Simulation summary

ZrTa8S (P4/nmm) / r2SCAN / net spin moment 0.00 μB per atom
ScCoLuSbI₂ (No. 160), (11-20) surface plane, without spin polarization / r²SCAN+rVV10 / γ_surf 0.89 J m-2
boron arsenide (BAs) (No. 186) / r2SCAN / net spin moment 0.00 μB per atom
Cs₂S₈O₂₅ (No. 1) / r²SCAN+rVV10 / ΔE_f -1.38 eV/atom
AlIr₂Ti₃O (No. 227), (100) surface plane / PBEsol / γ_surf 2.48 J m-2
AlLaSi₂S₆ (No. 146) / r2SCAN / net spin moment 0.00 μB per atom
Cr₅B₄ (No. 131), (111) surface plane / r2SCAN / γ_surf 2.72 J m-2
RhAcSi₃ (No. 107), (103) surface plane / r2SCAN / γ_surf 1.30 J m-2
LiCs₃Ge₄O₁₀ (No. 113) / HSE06 / calculated band gap 4.65 eV
SnZn₁₄Cd₆Mg₁₄Se₃₅ (No. 8), (11-1) surface plane / r2SCAN (remark: may be polar) / γ_surf 0.59 J m-2
CdMg₂S₃ (No. 43) / derived from HSE06, and from the study of doping limits (r²SCAN, against HSE06's band edges) / energy span from the hole-doping limit to the electron-doping limit 3.40 eV
SnMgRb₂O₄ (No. 82) / HSE06 / calculated direct band gap 4.36 eV / ρ_calc 4.27 g/cm³ / decomposition energy ΔE_d (compound minus competing phases) 35 meV atom⁻¹
La6SnTe7 (P-1) / HSE06 / calculated direct band gap 0.83 eV
GePBr (Pnnm) / HSE06 / calculated band gap 2.70 eV
W₂ZrN₄ (No. 58) / HSE06 / calculated band gap 0.00 eV
In₂CdGeN₄ (No. 121), silicon incorporated on the indium sublattice (Si_In) / a hydrogen-like model (on r²SCAN+rVV10's band mass) (remark: a hydrogen-like estimate) / donor depth below E_c 0.01 eV / distance of the deepest charge transition level from the closer band edge 0.01 eV